Within PBEsol, P at an Ru lattice site, (0001)⟨11-20⟩ edge dislocation, in Ru (space group P63/mmc, no. 194) (1/3⟨11-20⟩(0001) slip system, line direction ξ = ⟨1-100⟩, 1 defect per 9.3 Å of line length) is found to have a shortest interatomic distance to P at the core of 2.27 Å, a Löwdin atomic charge of P at the dislocation core of -0.03 e, a distance from the dislocation core center to the most stable site of 2.0 Å and a ΔV/V (Voronoi) of its most favorable site in the clean core of 8.9 %.

P solute substituting for Ir at the edge dislocation with Burgers vector 1/2⟨110⟩ in Ir (space group Fm-3m, no. 225) (slip vector 1/2⟨110⟩ on (111), line sense along ⟨112⟩, one defect per 9.4 Å of dislocation length) was studied in PBEsol, where its shortest interatomic distance to P at the core equals 2.27 Å, its Löwdin atomic charge of P at the dislocation core equals 0.06 e, its distance from the dislocation core center to the most stable site equals 1.7 Å and its ΔV/V (Voronoi) of its most favorable site in the clean core equals 5.8 %.

Within PBEsol, Cu-site P impurity at the 60° dislocation (b = 1/2⟨110⟩) in Cu (space group Fm-3m, no. 225) (slip vector 1/2⟨110⟩ on (111), line sense along ⟨110⟩, one defect per 7.6 Å of dislocation length) is found to have a distance between P and its closest neighboring atom in the bulk of 2.51 Å and a Löwdin atomic charge on P (bulk) of -0.87 e.

Within PBEsol, P solute substituting for Al at the edge dislocation with Burgers vector 1/2⟨110⟩ in Al (space group Fm-3m, no. 225) (slip vector 1/2⟨110⟩ on (111), line sense along ⟨112⟩, one defect per 9.8 Å of dislocation length) is found to have a shortest interatomic distance to P at the core of 2.42 Å, a Löwdin atomic charge of P at the dislocation core of -0.12 e, a distance from the dislocation core center to the most stable site of 1.9 Å and a ΔV/V (Voronoi) of its most favorable site in the clean core of 7.5 %.